Simulation summary

tetragonal Ba2LaAu (P4mm, No. 99)
functional: DFT (r2SCAN)
volume: 43.1 Å3/atom

tetragonal Zr4TaGa3 (I4/mcm, No. 140)
functional: DFT (r2SCAN)
volume: 19.3 Å3/atom

orthorhombic K3TcO4 (Pmn21, No. 31)
functional: DFT (r2SCAN)
volume: 19.2 Å3/atom

tetragonal Sr2Rh3IrGa4 (P-4m2, No. 115)
functional: DFT (r2SCAN)
volume: 19.0 Å3/atom